r²SCAN run on hexagonal zirconium (P63/mmc), Ag diffusing interstitially (remark: not checked against measurements) finished: solution energy at the highest saddle (against bulk Ag) = 2.71 eV
optB86b-vdW on r2SCAN geometries run on tetragonal tungsten disilicide (I4/mmm), Ti diffusing interstitially (remark: not checked against measurements; may not be converged with the cell's size) finished: solution energy at the highest saddle (against bulk Ti) = 7.21 eV